DFT results

RhCo2Cu2B2 (space group Pbam)
functional: GGA-PBE
largest atomic spin magnetic moment: 0.000 μB

NiP2GeSe6 (space group C2)
functional: rev-vdW-DF2
largest atomic spin magnetic moment: 1.078 μB

CrMnP2S6 (space group C2), +1.5% biaxial (001) strain at constant perpendicular cell length
functional: vdW-DF
largest atomic spin magnetic moment: 4.317 μB
E_strain: 3.758 meV atom⁻¹
mean in-plane stress (negative in compression): 1.708 GPa

LaVO2S (space group P4/mmm), at a pressure of 4 GPa
functional: GGA-PBEsol
remark: doubtful
largest atomic spin magnetic moment: 0.365 μB

EuRu4P2 (space group P4_2/mnm)
functional: PBE+U
largest atomic spin magnetic moment: 6.610 μB

CrPS4, 2D sheet
functional: GGA-PBE
largest atomic spin magnetic moment: 3.127 μB

MgRuO3 (space group R-3)
functional: GGA-PBE
remark: doubtful
largest atomic spin magnetic moment: 1.514 μB

Au2VO3 (space group C2/c)
functional: r2SCAN meta-GGA
largest atomic spin magnetic moment: 0.410 μB